L10-ordered GaMn was studied in PBE+rVV10L, where its density of states within about 0.2 eV of the Fermi energy equals 0.481 states/eV per atom, its mean Fermi speed equals 5.070 10⁵ m/s, its spin polarisation of the electronic states near the Fermi level equals -28.72 % and its largest atomic spin magnetic moment equals 2.532 μB.
Within PBE+rVV10L, S4SnTi (C2/m) is found to have a density of states within about 0.2 eV of the Fermi energy of 0.171 states/eV per atom.
the GeIr(001) surface (Pnma) (d_slab = 12.5 Å) was studied in rev-vdW-DF2 (remark: doubtful: the average over energy may be far from the value at the Fermi level itself, and can even change the other way), where its density of states within about 0.2 eV of the Fermi energy equals 0.434 states/eV per atom.
Within PBE, the pyrite-type PdSe2(001) surface (d_slab = 6.2 Å) (remark: doubtful) is found to have a density of states within about 0.2 eV of the Fermi energy of 0.262 states/eV per atom.
Within PBE, the PtSeTe(11-20) surface (P3m1) (d_slab = 7.8 Å) (remark: doubtful) is found to have a density of states within about 0.2 eV of the Fermi energy of 0.666 states/eV per atom.
Within r²SCAN, the NZr(10-10) surface (P63/mmc) (d_slab = 11.0 Å) is found to have a density of states within about 0.2 eV of the Fermi energy of 0.376 states/eV per atom.
The (10-10) surface of Ag3In (P-3m1) (10.4 Å film) was studied in r²SCAN, where its density of states within about 0.2 eV of the Fermi energy equals 0.285 states/eV per atom.
the CGe4Sn(11-20) surface (P3m1) (d_slab = 5.8 Å) was studied in PBE, where its density of states within about 0.2 eV of the Fermi energy equals 0.271 states/eV per atom.